Computed values

Task: estimate the PBEsol result for W2HfSnS8 (space group C2/m) (remark: doubtful: the cell and its end members may not have kept one structure).
Answer: formation energy referenced to the Imma phases of WSnS4 and WHfS4 -8.398 meV atom⁻¹